Computed values

PBEsol run on beta-Sn3N4 (space group P63/m), (0001) surface, 3.4 Å film finished: mean distance to the nearest neighbour = 2.016 Å, distance between the film's outermost nuclei = 3.012 Å, shortest distance between two atoms = 2.003 Å